With DFT-r2SCAN, we obtain for Mn2FeN2 (space group #139) a mean Bader basin volume (Mn) of 8.9 Å³, a mean Bader basin volume (Fe) of 12.9 Å³ and a mean Bader basin volume (N) of 10.3 Å³. With r²SCAN+U, we obtain for Ba2FeO4 (space group I4/mmm) a mean Bader basin volume (Ba) of 22.8 Å³, a mean Bader basin volume (Fe) of 7.0 Å³ and a mean Bader basin volume (O) of 13.2 Å³. With r²SCAN+rVV10, we obtain for Rb8Pt3O8 (space group #12) a mean Bader basin volume (Rb) of 26.8 Å³, a mean Bader basin volume (Pt) of 29.0 Å³ and a mean Bader basin volume (O) of 17.4 Å³. With DFT-r2SCAN, we obtain for Ti2Cr2AlC3 (space group #194) a mean Bader basin volume (Ti) of 7.7 Å³, a mean Bader basin volume (Cr) of 11.2 Å³, a mean Bader basin volume (Al) of 16.1 Å³ and a mean Bader basin volume (C) of 11.4 Å³. With DFT-r2SCAN, we obtain for Rh7Al (space group Fm-3m) a mean Bader basin volume (Rh) of 14.9 Å³ and a mean Bader basin volume (Al) of 5.2 Å³. Calculations on Ba5SbP2 (space group #140) with r²SCAN+rVV10 yield a mean Bader basin volume (Ba) of 31.8 Å³, a mean Bader basin volume (Sb) of 60.9 Å³ and a mean Bader basin volume (P) of 38.5 Å³. With DFT-r2SCAN, we obtain for Mg2Ag6Ga3 (space group #2) a mean Bader basin volume (Mg) of 6.7 Å³, a mean Bader basin volume (Ag) of 20.9 Å³ and a mean Bader basin volume (Ga) of 18.4 Å³. Calculations on Mg3Ag6In2 (space group #12) with DFT-r2SCAN yield a mean Bader basin volume (Mg) of 6.5 Å³, a mean Bader basin volume (Ag) of 24.0 Å³ and a mean Bader basin volume (In) of 23.6 Å³. With DFT-r2SCAN, we obtain for ordered Ta0.5Nb0.5Ga (space group #26) a mean Bader basin volume (Ta) of 16.7 Å³, a mean Bader basin volume (Nb) of 15.8 Å³ and a mean Bader basin volume (Ga) of 16.5 Å³. Calculations on Cu3InTiTe4 (space group #11) with r²SCAN+rVV10 yield a mean Bader basin volume (Cu) of 14.7 Å³, a mean Bader basin volume (In) of 33.4 Å³, a mean Bader basin volume (Ti) of 11.6 Å³ and a mean Bader basin volume (Te) of 36.5 Å³. Calculations on Co(H2PO2)Cl·H2O (space group #61) with r²SCAN+U+rVV10 yield a mean Bader basin volume (Co) of 9.7 Å³, a mean Bader basin volume (H) of 5.7 Å³, a mean Bader basin volume (P) of 4.9 Å³, a mean Bader basin volume (O) of 15.3 Å³ and a mean Bader basin volume (Cl) of 28.3 Å³. Calculations on Sr2AuIn6 (space group P-3m1) with DFT-r2SCAN yield a mean Bader basin volume (Sr) of 21.0 Å³, a mean Bader basin volume (Au) of 29.1 Å³ and a mean Bader basin volume (In) of 28.6 Å³. Calculations on Mg3Rh2Ga9 (space group Immm) with DFT-r2SCAN yield a mean Bader basin volume (Mg) of 6.5 Å³, a mean Bader basin volume (Rh) of 20.5 Å³ and a mean Bader basin volume (Ga) of 19.1 Å³. With r²SCAN+rVV10, we obtain for Li3TlTiSe4 (space group #215) a mean Bader basin volume (Li) of 4.1 Å³, a mean Bader basin volume (Tl) of 37.7 Å³, a mean Bader basin volume (Ti) of 10.9 Å³ and a mean Bader basin volume (Se) of 47.7 Å³. Calculations on Y2Pd12Ga7 (space group #147) with DFT-r2SCAN yield a mean Bader basin volume (Y) of 15.8 Å³, a mean Bader basin volume (Pd) of 18.6 Å³ and a mean Bader basin volume (Ga) of 13.3 Å³. With DFT-r2SCAN, we obtain for Ra2LuSbO6 (space group Fm-3m) a mean Bader basin volume (Ra) of 24.7 Å³, a mean Bader basin volume (Lu) of 11.6 Å³, a mean Bader basin volume (Sb) of 8.9 Å³ and a mean Bader basin volume (O) of 13.5 Å³. With r²SCAN+U, we obtain for GaVO2 (space group #12) a mean Bader basin volume (Ga) of 15.7 Å³, a mean Bader basin volume (V) of 7.5 Å³ and a mean Bader basin volume (O) of 11.4 Å³. With DFT-r2SCAN, we obtain for CaZnIn4 (space group #63) a mean Bader basin volume (Ca) of 15.9 Å³, a mean Bader basin volume (Zn) of 19.3 Å³ and a mean Bader basin volume (In) of 28.0 Å³. Calculations on YbAl3AmO7 (space group #35) with DFT-r2SCAN yield a mean Bader basin volume (Yb) of 14.2 Å³, a mean Bader basin volume (Al) of 3.5 Å³, a mean Bader basin volume (Am) of 19.4 Å³ and a mean Bader basin volume (O) of 15.8 Å³. With DFT-r2SCAN, we obtain for SbB2O4F (space group #145) a mean Bader basin volume (Sb) of 17.5 Å³, a mean Bader basin volume (B) of 1.1 Å³, a mean Bader basin volume (O) of 12.5 Å³ and a mean Bader basin volume (F) of 14.9 Å³. Calculations on Ba2HfSeS3 (space group #71) with r²SCAN+rVV10 yield a mean Bader basin volume (Ba) of 28.3 Å³, a mean Bader basin volume (Hf) of 11.9 Å³, a mean Bader basin volume (Se) of 29.0 Å³ and a mean Bader basin volume (S) of 33.8 Å³. With r²SCAN+U+rVV10, we obtain for CoSeO3·H2O (space group #14) a mean Bader basin volume (Co) of 9.3 Å³, a mean Bader basin volume (H) of 1.7 Å³, a mean Bader basin volume (Se) of 15.6 Å³ and a mean Bader basin volume (O) of 14.2 Å³. With DFT-r2SCAN, we obtain for La3Ag2In2 (space group #12) a mean Bader basin volume (La) of 26.5 Å³, a mean Bader basin volume (Ag) of 27.1 Å³ and a mean Bader basin volume (In) of 37.0 Å³. Calculations on CuAuSb2 (space group #38) with DFT-r2SCAN yield a mean Bader basin volume (Cu) of 15.0 Å³, a mean Bader basin volume (Au) of 24.3 Å³ and a mean Bader basin volume (Sb) of 26.9 Å³. With r²SCAN+U, we obtain for Rb3Li2PuF9 (space group #164) a mean Bader basin volume (Rb) of 24.1 Å³, a mean Bader basin volume (Li) of 3.3 Å³, a mean Bader basin volume (Pu) of 15.9 Å³ and a mean Bader basin volume (F) of 16.1 Å³. Calculations on double perovskite Sr2ZnMoO6 (space group #87) with DFT-r2SCAN yield a mean Bader basin volume (Sr) of 15.8 Å³, a mean Bader basin volume (Zn) of 8.3 Å³, a mean Bader basin volume (Mo) of 8.2 Å³ and a mean Bader basin volume (O) of 12.6 Å³. With r²SCAN+rVV10, we obtain for Mg(HSO4)2·H2O (space group #14) a mean Bader basin volume (Mg) of 4.6 Å³, a mean Bader basin volume (H) of 1.7 Å³, a mean Bader basin volume (S) of 3.5 Å³ and a mean Bader basin volume (O) of 15.3 Å³. With DFT-r2SCAN, we obtain for Sr6MgAg2 (space group #71) a mean Bader basin volume (Sr) of 31.4 Å³, a mean Bader basin volume (Mg) of 69.3 Å³ and a mean Bader basin volume (Ag) of 51.6 Å³. Calculations on BiAuO2 (space group #11) with DFT-r2SCAN yield a mean Bader basin volume (Bi) of 19.8 Å³, a mean Bader basin volume (Au) of 25.4 Å³ and a mean Bader basin volume (O) of 12.5 Å³. With DFT-r2SCAN, we obtain for La8CoNiRu2 (space group P2/m) a mean Bader basin volume (La) of 31.3 Å³, a mean Bader basin volume (Co) of 29.1 Å³, a mean Bader basin volume (Ni) of 30.7 Å³ and a mean Bader basin volume (Ru) of 34.4 Å³. Calculations on RaTe2 (space group #15) with r²SCAN+rVV10 yield a mean Bader basin volume (Ra) of 33.8 Å³ and a mean Bader basin volume (Te) of 47.9 Å³. With DFT-r2SCAN, we obtain for Tl2Ag3(PO4)3 (space group C2/c) a mean Bader basin volume (Tl) of 15.0 Å³, a mean Bader basin volume (Ag) of 18.5 Å³, a mean Bader basin volume (P) of 2.8 Å³ and a mean Bader basin volume (O) of 13.6 Å³.